DFT results

r²SCAN ΔSCF run on alpha-Ge, (Ga_Ge–O_i) defect complex, at the measured lattice, charge -1, atom: Ge with 1 O at 1.81 Å, 1 Ga at 2.41 Å and 2 Ge at 2.42 Å, 1.8 Å from the defect (remark: such values missed their lab check; one k-point can split like atoms by about 0.3 eV; it made Ge-O's shifts about four times too small) finished: core-level Ge 2p binding-energy shift (relative to the perfect crystal) = -0.34 eV
HSE06 ΔSCF run on GeO2-on-germanium system with (001) substrate orientation, Ge atom (bonded to 1 H at 1.51 Å, 1 O at 1.78 Å and 2 Ge at 2.41 to 2.42 Å; bonded to the added H; 1.0 Å into the Ge from the interface) at interstitial H (charge -1; 0.1 Å into the amorphous GeO2 from the interface) in a stack (remark: atoms' shifts narrowly missed their lab check; one small model of the interface; includes a wider rearrangement of the stack; atoms move off their sites) finished: core-level Ge 2p binding-energy shift (relative to the same atom without the defect) = -0.85 eV